Computed values

Task: estimate the r2SCAN meta-GGA result for ruthenium-99 Mössbauer spectra of CoRuGa$_2$ [P4/mmm, #123].
Answer: isomer shift against Ru metal (Ru) -0.55 mm/s, quadrupole coupling (Ru) -0.07 mm/s, field gradient Vzz (Ru) -0.87 ×10²¹ V/m² and field gradient's asymmetry (Ru) 0.47